Simulation summary

| formula | symmetry | system | functional | remark | substitution energy E_sub [eV] |
|---|---|---|---|---|---|
| GeLa₂Ni₂Si | P6̄m2 | Pt_{Ni} (next to 3 Ge), 1-in-8 replacement | r²SCAN | - | -1.24 |
| Co₇Ir | Fm3̄m | Ni_{Co} (next to 12 Co), 1-in-28 replacement | SevenNet-0 (machine-learned potential) | - | -0.12 |
| Sn3PtS6Se2 | P3m1 | As substituting for Se (next to 3 Pt), 1 in 6 | r²SCAN | doubtful: it includes the strain energy of another functional's geometry | 0.97 |
| perovskite LaNO₂Zr | - | C_{N}, 1-in-8 replacement | GGA-PBEsol | - | 4.17 |